Calculated properties

monoclinic MnAlPaO₅ (space group No. 15) by r2SCAN+U => magnetization M 0.00 μB per atom
InCrCl2F (space group P4/mmm) by r2SCAN+U => magnetization M 0.00 μB per atom
Ag2PbPuCl8 (space group P-1) by r2SCAN+rVV10 => magnetization M 0.33 μB per atom
cubic Pd₆PtZn (space group No. 225) by r²SCAN => magnetization M 0.00 μB per atom
NiRuTeO6 (space group P-31c) by r2SCAN+U => magnetization M 0.00 μB per atom
hexagonal Mo₄Mn₃ (space group No. 191) by r²SCAN => magnetization M 0.00 μB per atom
tetragonal Cu₂NiGaS₄ (space group No. 121) by r²SCAN => magnetization M 0.00 μB per atom
tetragonal MnPd₆Sb (space group No. 123) by r²SCAN => magnetization M 0.00 μB per atom
orthorhombic Sc₄Co₃Pt (space group No. 47) by r²SCAN => magnetization M 0.14 μB per atom
orthorhombic LiLa₂PuS₅ (space group No. 36) by r²SCAN => magnetization M 0.00 μB per atom
CsCe2S6 (space group Amm2) by r2SCAN+rVV10 => magnetization M 0.11 μB per atom
monoclinic MgMnGe₂O₆ (space group No. 14) by r2SCAN+U => magnetization M 0.00 μB per atom
CaNiPt3O8 (space group R-3m) by r2SCAN+U => magnetization M 0.00 μB per atom
NiPd2Cu6 (space group C2/m) by r²SCAN => magnetization M 0.00 μB per atom
rhombohedral Cs₃La₃PuO₈ (space group No. 166) by r²SCAN => magnetization M 0.27 μB per atom
tetragonal KEuAg₂Te₄ (space group No. 99) by r2SCAN+rVV10 => magnetization M 0.85 μB per atom
FeIr3 (space group Cmmm) by r²SCAN => magnetization M 0.00 μB per atom
Li2CuHgF8 (space group C2/m) by r²SCAN => magnetization M 0.00 μB per atom
Tl3UI7 (space group P1) by r2SCAN+U => magnetization M 0.18 μB per atom
La8MgCo4 (space group C2/m) by r²SCAN => magnetization M 0.00 μB per atom
orthorhombic Gd₄C₂Br₃ (space group No. 62) by r²SCAN => magnetization M 0.00 μB per atom
monoclinic Rb₂Pu₃RuO₁₂ (space group No. 3) by r²SCAN => magnetization M 0.56 μB per atom
tetragonal Ra₄AmO₅ (space group No. 79) by r²SCAN => magnetization M 0.00 μB per atom
triclinic Gd₂SiO₄(CO₃) (space group No. 2) by r²SCAN => magnetization M 0.00 μB per atom